formula  symmetry  case  theory  result  lab value
trigonal Te  P3221  +3.6% uniaxial deformation along [0001]  DFT (PBE)  lattice constant a 4.430 Å; lattice constant c 6.186 Å; density 6.045 g/cm³; mean distance to the nearest neighbour 2.907 Å; shortest distance from Te to its first shell of neighbours 2.907 Å; longest distance from Te to its first shell of neighbours 2.907 Å  unstrained Te (hexagonal, P3121): a = 4.457, c = 5.927 Å; unstrained Te (hexagonal-rhombohedral, P3121): density = 6.24 g/cm³ (293 K)
La2FeZrS6  Fm-3m  -  HSEsol  calculated smallest direct gap 1.365 eV  -
ordered W0.375Mo0.625N  C2/m  -  DFT (PBEsol)  volume 10 Å³/atom  -
NbWSi4  Amm2  -  DFT (PBE)  density of states within about 0.2 eV of the Fermi level 0.606 states/eV per atom  -
In2GaAs3  I-4m2  -  DFT (PBEsol)  density 5.507 g/cm³; mean distance to the nearest neighbour 2.555 Å; lattice constant a 4.204 Å; lattice constant c 17.88 Å; mean distance from the As site to its 4 nearest neighbours 2.578 Å  -
ThRh3  Pm-3m  -  r2SCAN meta-GGA  formation energy -0.7 eV/atom  formation enthalpy = -321.7 kJ/mol (cubic, 298 K)
MgZn3O4  Pmm2  at 20 GPa  DFT (PBEsol)  lattice constant a 3.134 Å; lattice constant b 6.233 Å; lattice constant c 4.334 Å; density 5.580 g/cm³; mean distance to the nearest neighbour 1.896 Å; shortest distance from Mg to its first shell of neighbours 1.883 Å  -
InCuO  Cmme  -  DFT (PBE)  volume 19 Å³/atom  -
HfTaCN  P3m1  -  PW91  density of states within about 0.2 eV of the Fermi level 0.199 states/eV per atom; mean Fermi velocity 4.841 10⁵ m/s  -
Li2MnSbO4  Pmn21  -  PBE+U  net magnetic moment 0.5 μB/atom  -
RuIr  Pm-3m  -  revPBE  volume 15 Å³/atom  -
ordered Rb0.5K0.5PbCl3  P4/mmm  -  DFT-LDA  mean electron effective mass 0.22 m_e  -
ZnAl2PbO6  P-6m2  -  DFT (PBE)  density 5.884 g/cm³; mean distance to the nearest neighbour 2.034 Å; lattice constant a 3.417 Å; lattice constant c 11.79 Å; mean distance from the Al site to its 7 nearest neighbours 2.221 Å  -
AlGa2N3  Cc  -1.5% uniaxial deformation along [100]  DFT (PBE)  hole mass (harmonic mean over directions) 0.515 m_e; energy relative to the unstrained cell 2.144 meV/atom; uniaxial stress, positive in tension -4.013 GPa  -
BN  Fmm2  -2% uniaxial deformation along [001]  rev-vdW-DF2  lattice constant a 2.525 Å; lattice constant b 6.528 Å; lattice constant c 4.258 Å; density 2.349 g/cm³; mean distance to the nearest neighbour 1.428 Å; shortest distance from N to its first shell of neighbours 1.428 Å  unstrained BN (cubic, F-43m): density = 3.48 g/cm³ (theoretical full density)
TlHgCl3  Pm-3m  -  PET-MAD-S 1.6 (machine-learned potential)  longitudinal speed of sound in a polycrystal 2.977 km/s; transverse speed of sound in a polycrystal 1.428 km/s; elastic Debye temperature 155.7 K  -
ordered W0.5Mo0.5S2  P-6m2  ε_biax = +3% in the (0001) plane  DFT-LDA  volume 18 Å³/atom  -
Ag5CoF8  R-3m  -  PBE+U  volume 17 Å³/atom  -
Fe2PtPd  P4/mmm  ε_biax = -3% in the (100) plane  DFT (PBE)  net magnetic moment 1.6 μB/atom  -
Na2H3CO4F  P21/m  ε_biax = -2% in the (010) plane  DFT (PBEsol)  energy relative to the unstrained cell 3.039 meV/atom; mean in-plane stress, positive in tension -2.351 GPa  -
ScInO3  Pm-3m  -  SevenNet-0 (machine-learned potential)  formation energy -1.8 eV/atom  -
cubic LaAlO3  Pm-3m  +2% uniaxial strain along [110]  PET-OMAD-S (machine-learned potential)  energy relative to the unstrained cell 4.643 meV/atom; uniaxial stress, positive in tension 6.532 GPa  -
ordered SrZr0.5Ti0.5O3  P4/mcc  -  DFT (PBEsol)  formation energy -3.3 eV/atom  -
Co2NiSi6  I4/mmm  -  r2SCAN meta-GGA  volume 13 Å³/atom  -